DFT results

At the HSE06 ΔSCF on r2SCAN+rVV10 geometries level, an O atom (in C4FeO4; bonded to C; one of 2 alike) of the adsorbed product of the step Fe(CO)5 → Fe(CO)4* + CO on monoclinic HfO<sub>2</sub>(-111) hydroxylated to 2.3 bridged and 2.3 terminal OH groups/nm² (coverage 0.76 per nm²) (remark: its lab check passed, but had no case like this; the product may have lower forms; less sure, as electrons probably drifted into a level that the hole pulls down) shows an O 1s core-level binding energy (CLBE, from the surface's pre-adsorption vacuum level, aligned to one measured peak) of 538.80 eV and a XPS chemical shift of O 1s from the substrate component of 3.60 eV.
At the HSE06 ΔSCF on r2SCAN+rVV10 geometries level, an O atom (in CHCuO2; bonded to C and Cu; one of 2 alike) of the adsorbed product of the step O-Cu(hfac)* + HCOOH → O-Cu(O2CH)* + Hhfac (earlier: Cu(hfac)2 binds at O-H and loses hfac as Hhfac) on (101)-oriented α-cristobalite SiO<sub>2</sub> with a single-silanol surface concentration of 4.9 × 10¹⁴ cm⁻² (coverage 0.61 per nm²) (remark: its lab check passed, but had no case like this; the product may have lower forms) shows an O 1s core-level binding energy (CLBE, from the surface's pre-adsorption vacuum level, aligned to one measured peak) of 537.87 eV and a XPS chemical shift of O 1s from the substrate component of -0.09 eV.